Formula; Method; Result
La(111) in contact with anti-anatase-structured Mo2N(101); r2SCAN+rVV10; interfacial distance 1.47 Å
Zn0.1875Mg0.8125S0.875Se0.125/Mg0.0625Zn0.9375Se heterojunction grown on GaAs(001); HSE06 with spin–orbit coupling; "conduction band discontinuity ΔE_c (positive if higher in the second layer) -0.401 eV; valence band discontinuity ΔE_v (positive if higher in the first layer) -1.186 eV; computed bandgap of the first layer 3.958 eV; computed bandgap of the second layer 2.371 eV"